DFT results

Formula  Symmetry  Case  Theory  Remark  Result  expt.
gray antimony (Sb)  -  (11-20) surface plane, 15.1 Å film  PET-MAD-S 1.6 (machine-learned potential)  -  surface energy γ 0.6 J m-2  -
(11-20) Zn5Se2Te3 surface  R3m  8.5 Å film  Stillinger-Weber (force field)  -  surface energy γ 0.8 J m-2  -
TiMo  Cmmm  neutral Mo vacancy, 32-atom cell, Ti-rich  PET-OMat-S (machine-learned potential)  -  ΔEf 2.5 eV  -
intermetallic CoAgAl2  -  (110)-oriented film, about 8 Å thick (on the ordered crystal's own axes)  PBEsol  -  work function 4.8 eV  -
Ge2SiC  Pmm2  P substituting for C, 6.25% P  PBE  doubtful: the cells may differ in a second way, such as a distortion that only some of them made, so their differences needn't come from the stated change  electronic density of states near the Fermi level (within about 0.4 eV) 0.209 states/eV per atom  -
In2AlSb3  I-4m2  Cd substituting for Al, 1 in 5  PBE  -  lattice parameter a 4.605 Å; lattice constant c 19.51 Å; doped-site bond distance d_avg, averaged over the 4 nearest neighbours 2.847 Å; volume change per atom 0.318 %  -
Mn2SbPSe6  R3  atomically thin sheet, 1 layer  PBEsol  -  electronic density of states near the Fermi level (within about 0.2 eV) 0.325 states/eV per atom; spin polarization around the Fermi energy 99.77 %; maximum local spin moment 3.977 μB  -
RuNiGe2 (ruthenium nickel germanide)  Pmn2_1  (010) surface plane, 17.0 Å film  PBE  -  surface energy γ 2.2 J m-2  -
NaHF2  I4/mcm  Mg substituting for Na, 1 in 8  SCAN  doubtful: it includes the strain energy of another functional's geometry  energy of substitution 2.9 eV  -
LaTi2BiO6 (lanthanum titanium bismuth oxide)  Pmm2  -  LDA  -  maximum local spin moment 0.000 μB  -
intermetallic Ti2FeCo  P4/mmm  -  PBEsol  -  electronic density of states near the Fermi level (within about 0.4 eV) 0.779 states/eV per atom; spin polarization around the Fermi energy 24.14 %; maximum local spin moment 0.650 μB; E_mix (ref. TiFe and TiCo, both Pm-3m) 4.203 meV atom⁻¹  -
ZrMoPt4Si6 (zirconium molybdenum platinum silicide)  Pm  neutral vacancy on the Pt sublattice (site 1 of 4), 24-atom cell  LDA  -  electronic density of states near the Fermi level (within about 0.4 eV) 0.319 states/eV per atom  -
CdMnTe2 (cadmium manganese telluride)  P-3m1  (11-20) surface plane, 8.1 Å film  LDA  -  mean NN distance 2.790 Å; distance between the top and bottom atomic planes of the slab 7.506 Å; minimum interatomic distance 2.757 Å  -
2H-MoS2  P63/mmc  neutral S vacancy, 24-atom cell  PBE+D3(BJ)  -  average outward movement of the atoms coordinating the defect site -0.026 Å; maximum host-atom displacement 0.038 Å  -
MAX-phase Mo2GaC  -  -  r2SCAN  -  electronic density of states near the Fermi level (within about 0.4 eV) 0.532 states/eV per atom  -
rock-salt magnesium monosulfide  Fm-3m  -  r2SCAN  -  lattice parameter a 5.193 Å; density 2.674 g/cc; mean NN distance 2.596 Å; minimum interatomic distance 2.596 Å  a = 5.191 Å (face-centred cubic), density 2.7 g/cm³
magnesium metaniobate  P-42_1m  -  PBE  -  lattice parameter a 4.759 Å; lattice constant c 9.375 Å; density 4.788 g/cc; mean NN distance 1.935 Å; minimum interatomic distance 1.835 Å  MgNb2O6 (columbite, Pbcn): density 5.04 g/cm³
HfTiSi4  F222  (110) surface, 8.5 Å film  PW91  -  electronic density of states near the Fermi level (within about 0.2 eV) 0.614 states/eV per atom  -
(100) CrPAs surface  C2/m  14.6 Å film  PBE  doubtful  computed Eg 0.0 eV  -
intermetallic CoRh2CuAl8  Cmmm  -  AM05  -  electronic density of states near the Fermi level (within about 0.4 eV) 0.413 states/eV per atom  -
Mg2PBr  P-6m2  -  PBE  doubtful  orientationally averaged effective hole mass (harmonic average) 0.517 m0  -
(111) L12 MgAg3 surface  -  9.4 Å film  r2SCAN  -  mean NN distance 2.874 Å; distance between the top and bottom atomic planes of the slab 7.228 Å; minimum interatomic distance 2.855 Å  -
(110) diindium trioxide surface  C2/m  9.5 Å film  LAK  doubtful: it includes the strain energy of another functional's geometry  surface energy γ 1.5 J m-2  -
(0001) alpha-quartz silicon(IV) oxide surface  P3_221  5.5 Å film  Vashishta (force field)  -  surface energy γ 0.4 J m-2  SiO2 (quartz, P3121): mean surface energy 0.78 J/m² (powder)